- AuNiSb (space group F-43m, #216), (110) surface, 8.5 Å film: LDA electron work function 5.0 eV